First-principles data

Task: estimate the DFT (r2SCAN) result for Fe3 Mn1 (P63/mmc, #194).
Answer: ε_2^inter(0.5 eV) 60, ε_2^inter(0.75 eV) 57, ε_2^inter(1 eV) 45, ε_2^inter(1.25 eV) 35, ε_2^inter(1.5 eV) 33 and ε_2^inter(2 eV) 33